Computed values

RbCaSb in P4/nmm was studied in hybrid DFT (HSE06), where its calculated band gap equals 2.1 eV.
Within DFT (PBEsol), a (100) film of HfWO4 (about 10 Å thick ({110} on the underlying tetragonal axes), with S for the outermost O) is found to have a mean distance to the nearest neighbour of 2.045 Å, a height between the outermost atoms of 10.76 Å and a distance from a replaced site to the nearest atom of the rest of the film of 2.394 Å.
Within DFT (r2SCAN), Mn6Ga5Al in Cmmm is found to have a net magnetic moment of 1.4 μB/atom.
Within PET-OMAD-S (machine-learned potential), Zn₂ZrGe₂ in Cmcm is found to have a bulk modulus of 108 GPa.